DFT results

r2SCAN+rVV10 predicts that non-crystalline Si-Ge-O (cation ratio Si:Ge = 81:19) (remark: a learned potential made the glass) has a gravimetric density of 2.560 g/cm³, an E of 66.1 GPa, a ⟨CN_cation⟩ of 4.01, a mean nearest-neighbour bond distance of 1.645 angstrom and a formation energy per atom of -2.73 eV per atom. r2SCAN+rVV10 predicts that amorphous Ge34Si30Te36 (remark: a learned potential made the glass) has a gravimetric density of 4.695 g/cm³, an E of 45.6 GPa, an average coordination number Z of 3.29, a mean nearest-neighbour bond distance of 2.523 angstrom and a formation energy per atom of 0.101 eV per atom. r2SCAN+rVV10 gives amorphous In38Zn36Al26 oxide (remark: a learned potential made the glass) a gravimetric density of 5.477 g/cm³, an E of 105 GPa, a ⟨CN_cation⟩ of 4.75, a mean nearest-neighbour bond distance of 2.015 angstrom and a formation energy per atom of -2.10 eV per atom. r2SCAN+rVV10 predicts that amorphous Si51Ca49 oxynitride with 33% N (remark: a learned potential made the glass) has a gravimetric density of 2.908 g/cm³, an E of 103 GPa, a ⟨CN_cation⟩ of 5.01, a mean nearest-neighbour bond distance of 2.116 angstrom and a formation energy per atom of -2.56 eV per atom. a learned potential predicts that non-crystalline Ge–Se (24 at.% Ge and 76 at.% Se) has a specific mass of 3.910 g/cm³, an atom density of 30.41 atoms/nm³ and a MCN of 2.485. r2SCAN+rVV10 predicts that non-crystalline silicon aluminum calcium oxide (Al/(Si+Al+Ca) = 0.3, Ca/(Si+Al+Ca) = 0.13) (remark: a learned potential made the glass) has a gravimetric density of 2.613 g/cm³, an E of 76.8 GPa, a ⟨CN_cation⟩ of 4.39, a mean nearest-neighbour bond distance of 1.828 angstrom and a formation energy per atom of -3.09 eV per atom. r2SCAN+rVV10 gives non-crystalline HfLaScON (19.6 at.% Hf, 11.1 at.% La, 7.7 at.% Sc, 49.9 at.% O and 11.7 at.% N) (remark: a learned potential made the glass) a gravimetric density of 7.613 g/cm³, an E of 123 GPa, a ⟨CN_cation⟩ of 6.17, a mean nearest-neighbour bond distance of 2.239 angstrom and a formation energy per atom of -3.34 eV per atom. r2SCAN+rVV10 predicts that non-crystalline HfLaON (22.9 at.% Hf, 17.2 at.% La, 36.5 at.% O and 23.4 at.% N) (remark: a learned potential made the glass) has a gravimetric density of 8.122 g/cm³, an E of 111 GPa, a ⟨CN_cation⟩ of 5.96, a mean nearest-neighbour bond distance of 2.304 angstrom and a formation energy per atom of -2.90 eV per atom. r2SCAN meta-GGA predicts that a-Co–Cr–B–P (72 at.% Co, 5 at.% Cr, 12 at.% B and 11 at.% P) (remark: a learned potential made the glass) has a gravimetric density of 8.006 g/cm³, an average coordination number Z of 12.0, a mean nearest-neighbour bond distance of 2.436 angstrom and a formation energy per atom of -0.0367 eV per atom. r2SCAN+rVV10 predicts that non-crystalline lanthanum hafnium oxide (Hf/(La+Hf) = 0.35) (remark: a learned potential made the glass) has a gravimetric density of 7.169 g/cm³, an E of 95.4 GPa, a ⟨CN_cation⟩ of 6.51, a mean nearest-neighbour bond distance of 2.350 angstrom and a formation energy per atom of -3.75 eV per atom. r2SCAN+rVV10 predicts that amorphous Ge33Te34Se33 (remark: a learned potential made the glass) has a gravimetric density of 4.851 g/cm³, an E of 20.2 GPa, an average coordination number Z of 2.69, a mean nearest-neighbour bond distance of 2.525 angstrom and a formation energy per atom of -0.0678 eV per atom. r2SCAN meta-GGA gives a-Co–Nb (83 at.% Co and 17 at.% Nb) (remark: a learned potential made the glass) a gravimetric density of 8.912 g/cm³, an average coordination number Z of 12.5, a mean nearest-neighbour bond distance of 2.584 angstrom and a formation energy per atom of 0.0862 eV per atom. r2SCAN+rVV10 gives non-crystalline silicon lanthanum aluminum oxide (La/(Si+La+Al) = 0.39, Al/(Si+La+Al) = 0.14) (remark: a learned potential made the glass) a gravimetric density of 4.271 g/cm³, an E of 80.6 GPa, a ⟨CN_cation⟩ of 5.29, a mean nearest-neighbour bond distance of 2.116 angstrom and a formation energy per atom of -3.37 eV per atom. r2SCAN+rVV10 predicts that non-crystalline bismuth tantalum titanium oxide (Ta/(Bi+Ta+Ti) = 0.38, Ti/(Bi+Ta+Ti) = 0.09) (remark: a learned potential made the glass) has a gravimetric density of 7.987 g/cm³, an E of 69.4 GPa, a ⟨CN_cation⟩ of 5.66, a mean nearest-neighbour bond distance of 2.159 angstrom and a formation energy per atom of -2.31 eV per atom. r2SCAN+rVV10 predicts that amorphous In80W20 oxide (remark: a learned potential made the glass) has a gravimetric density of 6.841 g/cm³, an E of 85.9 GPa, a ⟨CN_cation⟩ of 5.57, a mean nearest-neighbour bond distance of 2.098 angstrom and a formation energy per atom of -1.92 eV per atom. r2SCAN+rVV10 gives amorphous Hf40Zr31La29 oxide (remark: a learned potential made the glass) a gravimetric density of 7.177 g/cm³, an E of 119 GPa, a ⟨CN_cation⟩ of 6.52, a mean nearest-neighbour bond distance of 2.237 angstrom and a formation energy per atom of -3.74 eV per atom.